Computed values

With LDA on r²SCAN+rVV10 geometries, we obtain for the short-circuited Ag(111)/Pca2_1-ZrO2(001)/Ag(111) heterostructure (single-domain film of 8 cation layers, sharp interfaces, fcc Ag electrodes strained to the film lattice, P relative to cubic fluorite) (remark: the same calculation in HSE06 missed its lab check; the electrode is strained by up to 5.3%) a conduction-band offset from the electrode Fermi level (P away from the interface) of 1.79 eV, an electron Schottky barrier height with polarization pointing toward the interface of 1.62 eV, a depth of the valence-band maximum below the electrode Fermi level (P away from the interface) of 2.08 eV and a hole barrier Φ_h at the interface with positive bound polarization charge of 2.25 eV.
Calculations on a shorted VN/PbTiO3/VN ferroelectric capacitor (tetragonal P4mm film, all layers (001)-oriented) (17 cation planes thick, ending in TiO2, rock-salt VN strained to fit the film, abrupt single-domain model) with spin-polarized r²SCAN+rVV10 on geometries relaxed without spin (remark: the same calculation in HSE06 missed its lab check; the electrode is strained by up to 5.3%; sensitive to the k-mesh; carriers spilled into the film in r2SCAN+rVV10, so barriers and fields reflect a pinned band edge, not the interface) yield a conduction-band offset from the electrode Fermi level (P away from the interface) of 0.30 eV, an electron Schottky barrier height with polarization pointing toward the interface of -0.36 eV, a depth of the valence-band maximum below the electrode Fermi level (P away from the interface) of 1.69 eV and a hole barrier Φ_h at the interface with positive bound polarization charge of 2.35 eV.
With PBEsol in Quantum ESPRESSO on r²SCAN+rVV10 geometries, we obtain for a wurtzite GaN(0001) capacitor with N-terminated MoN(0001) electrodes under short-circuit boundary conditions (thickness = 8 cation planes, misfit strain applied to the NiAs-type MoN electrodes, abrupt interfaces and a single domain assumed) (remark: the same calculation in HSE06 missed its lab check; an electrode reconstructed; carriers spilled into the film in r2SCAN+rVV10, so barriers and fields reflect a pinned band edge, not the interface; in GaN, electron barriers came out too high and hole barriers too low) a conduction-band offset from the electrode Fermi level (P away from the interface) of -0.82 eV, an electron Schottky barrier height with polarization pointing toward the interface of 1.30 eV, a depth of the valence-band maximum below the electrode Fermi level (P away from the interface) of 2.70 eV and a hole barrier Φ_h at the interface with positive bound polarization charge of 0.58 eV.
With HSE06 band edges on the r²SCAN+rVV10 line-up, we obtain for a short-circuited capacitor of tetragonal P42/nmc ZrO2(100) with Si-terminated CoSi2(001) electrodes (8 cation planes thick, clamped to the polar phase's lattice, pseudocubic indices, fourfold axis in the plane along the polar phase's long axis, fluorite-type CoSi2 strained to fit the film, abrupt single-domain model) (remark: this method missed its lab check; the film's middle turned polar) an electron injection barrier (average of top and bottom contacts) of 1.98 eV and an E_F − E_VBM (mean of both interfaces) of 3.55 eV.
With RPBE on r²SCAN+rVV10 geometries, we obtain for an MFM capacitor at V = 0 (film: Pca21 Hf0.5Zr0.5O2 (001), both electrodes: TiN (111) with Ti termination) (8 cation planes thick, ordered alloy, rock-salt TiN strained to fit the film, abrupt single-domain model, polarization counted from cubic fluorite, with 1/2 O removed for each outermost cation at its top interface, polarized toward the top interface) (remark: the same calculation in HSE06 missed its lab check; the film became distorted at an interface) a conduction-band offset from the electrode Fermi level (P away from the interface) of 0.74 eV, an electron Schottky barrier height with polarization pointing toward the interface of 0.55 eV, a depth of the valence-band maximum below the electrode Fermi level (P away from the interface) of 3.39 eV and a hole barrier Φ_h at the interface with positive bound polarization charge of 3.58 eV.
Calculations on a shorted capacitor of wurtzite AlN (0001) between VO2-ended SrVO3(001) electrodes (8 cation planes thick, cubic perovskite SrVO3 strained to fit the film, abrupt single-domain model) with RPBE on r²SCAN+rVV10 geometries (remark: the same calculation in HSE06 missed its lab check; an electrode reconstructed; sensitive to spin) yield a conduction-band offset from the electrode Fermi level (P away from the interface) of 3.04 eV, an electron Schottky barrier height with polarization pointing toward the interface of 1.48 eV, a depth of the valence-band maximum below the electrode Fermi level (P away from the interface) of 1.25 eV and a hole barrier Φ_h at the interface with positive bound polarization charge of 2.82 eV.
Calculations on a shorted metal/AlN/metal structure ((0001)-oriented wurtzite film, Ru(0001) electrodes) (10 cation planes thick, hcp Ru strained to fit the film, abrupt single-domain model) with HSE06 band edges on the r²SCAN+rVV10 line-up (remark: this method missed its lab check; sensitive to the k-mesh) yield a conduction-band offset from the electrode Fermi level (P away from the interface) of 3.12 eV, an electron Schottky barrier height with polarization pointing toward the interface of 3.30 eV, a depth of the valence-band maximum below the electrode Fermi level (P away from the interface) of 2.55 eV and a hole barrier Φ_h at the interface with positive bound polarization charge of 2.37 eV.
With TASK on r²SCAN+rVV10 geometries, we obtain for a parallel-plate capacitor of wurtzite-type AlN(0001) with both Pt(001) plates grounded (8 cation planes in the film, lattice mismatch taken up by straining the fcc platinum, sharp-interface monodomain model) (remark: the same calculation in HSE06 missed its lab check) a conduction-band offset from the electrode Fermi level (P away from the interface) of 4.35 eV, an electron Schottky barrier height with polarization pointing toward the interface of 4.55 eV, a depth of the valence-band maximum below the electrode Fermi level (P away from the interface) of 1.66 eV and a hole barrier Φ_h at the interface with positive bound polarization charge of 1.46 eV.
With RPBE on r²SCAN+rVV10 geometries, we obtain for a short-circuited Cr(001)/BaTiO3(001)/Cr(001) capacitor with a tetragonal P4mm film (abrupt interfaces, bcc Cr metal strained to match a single-domain, TiO2-terminated film of 17 cation planes) (remark: the same calculation in HSE06 missed its lab check; sensitive to spin; carriers spilled into the film in r2SCAN+rVV10, so barriers and fields reflect a pinned band edge, not the interface) a conduction-band offset from the electrode Fermi level (P away from the interface) of 0.46 eV, an electron Schottky barrier height with polarization pointing toward the interface of -0.14 eV, a depth of the valence-band maximum below the electrode Fermi level (P away from the interface) of 1.43 eV and a hole barrier Φ_h at the interface with positive bound polarization charge of 2.03 eV.
With LDA on r²SCAN+rVV10 geometries, we obtain for a short-circuited Ru(0001)/Hf0.5Zr0.5O2(001)/Ru(0001) capacitor with a monoclinic (P21/c) film (8 cation planes thick, ordered alloy, clamped to the polar phase's lattice, twofold axis a along the polar phase's long axis, hcp Ru strained to fit the film, abrupt single-domain model) (remark: the same calculation in HSE06 missed its lab check; the electrode is strained by up to 5.9%) an electron injection barrier (average of top and bottom contacts) of 0.98 eV and an E_F − E_VBM (mean of both interfaces) of 2.75 eV.
Calculations on a short-circuited thin-film capacitor of (001)-oriented P4mm PbZr0.5Ti0.5O3 contacted by the SrO planes of two SrRuO3(001) electrodes (17 cation planes thick, ending in (Zr,Ti)O2, ordered alloy, cubic perovskite SrRuO3 strained to fit the film, abrupt single-domain model) with LDA on r²SCAN+rVV10 geometries (remark: the same calculation in HSE06 missed its lab check; sensitive to spin; a band edge is near the Fermi level in r2SCAN+rVV10, so carriers may spill into the film) yield a conduction-band offset from the electrode Fermi level (P away from the interface) of 1.75 eV, an electron Schottky barrier height with polarization pointing toward the interface of -0.06 eV, a depth of the valence-band maximum below the electrode Fermi level (P away from the interface) of 0.62 eV and a hole barrier Φ_h at the interface with positive bound polarization charge of 2.44 eV.
With LDA on r²SCAN+rVV10 geometries, we obtain for a shorted capacitor of tetragonal (P4mm) BaTiO3 (001) between SrO-ended SrRuO3(001) electrodes (17 cation planes thick, ending in TiO2, at -3% biaxial strain, cubic perovskite SrRuO3 strained to fit the film, abrupt single-domain model) (remark: the same calculation in HSE06 missed its lab check; sensitive to spin; carriers spilled into the film in r2SCAN+rVV10, so barriers and fields reflect a pinned band edge, not the interface) a conduction-band offset from the electrode Fermi level (P away from the interface) of 1.04 eV, an electron Schottky barrier height with polarization pointing toward the interface of -0.24 eV, a depth of the valence-band maximum below the electrode Fermi level (P away from the interface) of 0.78 eV and a hole barrier Φ_h at the interface with positive bound polarization charge of 2.05 eV.